Computed values

- Ir(111)-supported Fe6 cluster, unreacted adsorbed state: r²SCAN+rVV10 (remark: this method missed its lab check; the program warned about an electronic state; its magnetic state differs between methods) energy difference between heaped or upright and flat-lying structures (former minus latter) 1.03 eV
- H/AlN(0001), with the reaction site excluded from the H coverage, reaction GaCl(g) + NH2* → NH(GaHCl)* (insertion in a surface bond) at a surface Al atom, 75% H coverage of the top-layer atoms, H bonded to a neighbouring Al, lateral cell area 1.00 nm²: rev-vdW-DF2//r²SCAN+rVV10 (remark: not checked against measurements; other bonds change too; the surface rearranged as it relaxed) energy of the product relative to the separated reactants -1.34 eV
- adsorbate-free Rh(111) surface, ordered monolayer of the thiol C2H6S (R-SH → RS* + ½ H2, R = ethyl), 4.6 molecules/nm², 2 per cell: rev-vdW-DF2 (remark: not checked against measurements) monolayer formation energy per molecule from the uncoated substrate and the vapor (negative values favorable) -2.02 eV, reaction energy per unit area relative to the uncoated surface and gas-phase molecules (negative = favorable) -9.3 eV/nm², bare-substrate work function 5.46 eV
- GaN(0001), with three Cl for every four top Ga atoms, one impact of a neutral 25 eV Kr atom, incident along the normal, on a line that passes 1.42 Å from Cl 1.8 Å above the top and 0.16 Å from Ga 0.1 Å below the top, slab at 0 K: r²SCAN molecular dynamics (remark: not checked against measurements; one trajectory, not a mean) final kinetic energy of the scattered Kr atom 3.71 eV, fraction of incident energy retained by the reflected Kr 14.9 %, off-normal exit angle of the reflected Kr projectile 9 degrees, angular deflection of the scattered krypton from its initial direction 171 degrees
- β-Si₃N₄(0001):NH₂,NH (6.0 and 6.0 nm⁻²) with 1.3 nm⁻² HF then added, recoil ejection of H from the surface, kick along the outward normal to the H atom and not to its ligands, which has 1 H-F bond to the surface or its ligands and lies 1.54 Å below the highest atom, 1.50 nm² cell at 0 K: r²SCAN+rVV10 on r²SCAN geometries (remark: not checked against measurements) energy cost of removing a neutral hydrogen atom with all atomic positions fixed 5.44 eV
- tetragonal TiSrO₃, vanadium atom occupying a Ti lattice site, charge 0, spin 1/2, about C1 symmetry, nucleus: Ti with 6 O at 1.87 to 2.05 Å, 3.87 Å from the atom with the most spin, mean of 2 alike: r²SCAN on HSE06 geometries (remark: some of the distortion may be the host's own) N↑ − N↓ in the atom's Voronoi cell 0.018 electrons
- interstitial H near the interface of SiO2 on the polar faces of GaN, 1.6 Å into the amorphous SiO2 from interface 1, the Ga face, (0001), of GaN against SiO2, bonded to 1 O at charge +1, bonded to 1 Ga at charge -1: HSE (remark: one site in one model; this method missed its lab check; includes rebonding) mass-weighted distortion ΔQ (+1/-1) 5.9 amu^½ Å
- ZrSi2 (Cmcm), Sn migration by the interstitial mechanism, axes c < a < b: PBEsol on r²SCAN geometries (remark: not checked against measurements) migration barrier within the (010) plane 2.00 eV, Em (3D) 2.82 eV, highest saddle-point energy along the Sn diffusion path relative to bulk Sn 5.82 eV
- NaCl-type Al₀.₆₇Sc₀.₃₃N with 8.33% Mg and 8.33% Si substitution on the cation sublattice, fully relaxed Al₂₄Sc₁₆Si₄Mg₄N₄₈ supercell, one special quasi-random structure: r²SCAN+rVV10 effective number of nearest neighbors of Si 5.6, average first-shell bond length of Si 1.967 angstrom, effective number of nearest neighbors of N 5.6, average first-shell bond length of N 2.086 angstrom
- α-cristobalite SiO2(101) with 4.9 single silanols per nm², reaction Mg-O-H* + Sn(NMe2)4 → Mg-O-Sn(NMe2)3* + HNMe2 (next cycle's ligand exchange; following O-H* + MgCp2 → O-Mg(C5H5)* + CpH and then O-Mg(C5H5)* + H2O → O-Mg(OH)* + CpH; the grafted Mg is bonded to two O and one OH of the surface), 1.63 nm² cell: r²SCAN+rVV10 (remark: the reference surface relaxed to a lower form; the starting fragment isn't quite the equation's) pre-reaction HOMO level of the slab relative to E_vac -7.04 eV, E_LUMO − E_vac of the slab before reaction -1.30 eV, E_HOMO − E_vac of the slab after the reaction step with any gaseous product removed -4.82 eV, lowest unoccupied eigenvalue of the final-state slab (E_vac = 0, any gas-phase product removed) -1.44 eV
- near-interface dangling-bond defect on a Si atom bonded to three O atoms, in SiO₂ on (001) silicon (model 3), 3.6 Å into the amorphous SiO2 from interface 2, total charge 0, reaction: Si-H + NH3 → Si-NH2 + H2: RPBE (remark: one path at one site in one model; the reactants have a lower arrangement; not checked against measurements) E_rel of the initial state (ref. charge-neutral passivated site alone and free NH₃) 0.67 eV
- amorphous Ga-Zn oxide (Ga:Zn = 1:5), Zn atom (bonded to 4 O; 3.68 Å from the defect) at an O vacancy (charge +2; the missing O was bonded to 1 Ga and 2 Zn; nearest metals Ga at 1.8 Å, Zn at 2.1 Å, Zn at 2.5 Å, Zn at 3.2 Å and Zn at 3.6 Å): r²SCAN (remark: not checked against measurements; a learned potential made the glass; without the cell's charged background, about 0.2 eV higher per unit of positive charge; with the core hole its sign may differ) initial-state Zn 1s binding energy relative to the average for zinc in the defect-free film 0.67 eV, ΔEB(Zn 1s, initial state) with respect to the same site in the defect-free cell 0.31 eV
- Si (Fd3̄m), vanadium on a silicon site at a coherent twin boundary (CTB) on (111), in the q = +1 charge state: HSE06 on r²SCAN geometries (remark: not checked against measurements; the cell has little or no gap; the charge may not stay on the guest; the cell has no gap, so the charge may not stay on the guest) E_seg at the site nearest the fault plane, negative for binding 0.012 eV, ΔE_seg (most favorable site near the fault, negative = segregation favored) -0.019 eV
- β-Ga2O3 (C2/m), interstitial Si, charge +4, no free-carrier scattering, 1e20 defects/cm³, 300 K, relaxation-time approximation: PBEsol (partly with r²SCAN force constants) + T-matrix and Boltzmann transport (remark: the same calculation in r2SCAN missed its lab check on dopants that give free carriers; the defect's scattering is probably a little low; rough, as a distortion around the defect is nearly unstable) vibrational frequency below which modes carry 50% of the phonon heat flux 2.1 THz, phonon MFP Λ at κ_cum/κL = 50% 30 nm
- boron-doped amorphous silica (4 B per 15 Si, Si₃₀B₈O₇₂ supercell), one He atom: transition-state theory on r²SCAN on r²SCAN+rVV10 geometries (remark: not checked against measurements; the glass is a bond-switching model; uncertain by an order of magnitude or more; a real film may be far more permeable) common logarithm of the infinite-dilution permeability in mol m⁻¹ s⁻¹ Pa⁻¹ at T = 25 °C (median of 5 supercells) -17.5, common logarithm of the infinite-dilution permeability in mol m⁻¹ s⁻¹ Pa⁻¹ at T = 200 °C (median of 5 supercells) -15.8, common logarithm of the infinite-dilution permeability in mol m⁻¹ s⁻¹ Pa⁻¹ at T = 400 °C (median of 5 supercells) -14.9, common logarithm of the infinite-dilution permeability in mol m⁻¹ s⁻¹ Pa⁻¹ at T = 900 °C (median of 5 supercells) -14.0
- an interstitial O2 molecule in amorphous In-Ga-Zn oxide (In:Ga:Zn = 1:4:1), at a site beside a void where it rests at charge 0 as a triplet O2 molecule, with O bonded to no metal, and O bonded to In at 2.50 Å, Fermi level at the conduction band minimum, against O2 gas: HSE (remark: a learned potential made the glass; not checked against measurements, and a related check on crystals missed; without dispersion; one site in one model) formation energy in charge state 0 1.47 eV, formation energy in charge state -1 0.46 eV, formation energy in charge state -2 -0.34 eV
- free-standing Hf₀.₅Zr₀.₅O₂ slab (parent phase: polar orthorhombic Pca21, orientation: (100), cation layers: 6), P ∥ c, alternating Hf/Zr planes, 1×2 supercell, unpassivated, 1 Ca_Hf + 1 V_O per 51 Å² cell, dopants in the topmost cation layer of the face with the lower pre-doping vacuum level: r²SCAN+rVV10 (remark: this method missed its lab check; the doped film is only metastable with the dopants in the middle; includes a rearrangement of a face with the dopants in the middle) E(Ca at site) − E(Ca at mid-film), negative if favorable -1.489 eV per Ca
- gaseous NbPhCl4, name: tetrachloro(phenyl)niobium: B2GP-PLYP-D3(BJ)//ωB97X-D3(BJ) (remark: not checked against measurements) first vertical ionization energy 9.23 eV, IE_ad 8.73 eV, vertical EA 2.35 eV, adiabatic electron affinity EA_ad 2.73 eV, vertical electron detachment energy of the anion 2.90 eV
- Er-substituted Pbca Hf₀.₅Zr₀.₅O₂ (antipolar orthorhombic), Er/(all cations) = 6.25%, compensating O vacancy site fraction = 1.56%, epitaxially strained to the (111) plane of the polar phase at -2% biaxial strain, in its own lowest-energy orientation, single Hf₁₅Zr₁₅Er₂O₆₃ SQS: LDA (remark: not checked against measurements) energy difference from the polar Pca2_1 film, E − E_film(Pca2_1) -12.6 meV per formula unit
- rhombohedral AlLaO₃, interstitial As atom, at the chemical-potential limit giving the lowest formation energy, Δμ(As) = 0 eV (elemental reference): r²SCAN with HSE06 band edges (remark: a lower state may be missing; the guest may have taken a host atom's site; not converged with the cell's size; not checked against measurements) formation energy E_f of the defect with charge -3 for a Fermi level at the top of the valence band 22.51 eV
- gaseous InH2(OEt), name: ethoxodihydridoindium: binary-encounter-Bethe (BEB) theory on G0W0 levels//ωB97X-D3(BJ) (remark: this method missed its lab check) maximum of the total ionization cross section σ_ion(E) for electron collisions 13.0 Å²
- MgZnO₂ in space group Pmc2₁ doped to 2.6×10²¹ cm⁻³ with Sb on the Zn sublattice (12.5% of sites), ordered-alloy crystal, periodically repeated neutral dopant, fixed undoped r2SCAN cell, mirror-only (m) site, no spin–orbit coupling: LAK on r²SCAN geometries (remark: not checked against measurements; the host is distorted throughout the cell; another form is close in energy, and other methods may prefer it; the conduction band edge is ill-defined) minority-spin energy shift of the lowest split CBM component (doped minus undoped) -1.967 eV, minority-spin CB edge spectral weight in the lowest split component 40 %, shift due to doping of the second-lowest minority-spin level arising from the splitting of the conduction band minimum (CBM) 0.905 eV, minority-spin spectral weight carried by the second-lowest level arising from the splitting of the conduction band minimum (CBM) 56 %
- the reaction Si2H6* → 2 SiH3* on Ru(0001) precovered with 5.9 Cl per nm², 1.02 nm² cell: rev-vdW-DF2 (remark: not checked against measurements; an adsorbate has partly split; it may split as it lands) reaction energy for separately adsorbed reactants and products -0.85 eV
- aqueous-phase scission of the aluminum–oxygen bond in AlCl₂(H₂O)-OAl(OH)₂(H₂O) (a molecular model for Al₂O₃) by H₃PO₄, 3 additional explicit H₂O, etchant at 1 mol L⁻¹, path starting with binding of the new group at the metal center: PBE0-D3(BJ)/SMD//B3LYP-D4 (remark: this method missed its lab check; the metal has fewer neighbors than in many solids, so may react far more easily than its film; the metal may hold too few waters; ωB97M-V's barriers on metals are below measured ones; forms with a further bridge, which can be much lower, were left out) overall free-energy barrier ΔG‡ (25 °C, largest climb from the reactants or any earlier minimum) 36.0 kJ mol⁻¹, log₁₀(k_TST/s⁻¹) per bond (25 °C, [etchant] = 1 M) 6.5